tetragonal HfPdCuGe₂ (I4̄m2) by HSE06 => formation energy -0.47 eV per atom